{"compound": "Nb6PdHg", "space_group": "Pm-3, cubic", "method": "LDA", "ΔHf [eV per atom]": -0.1}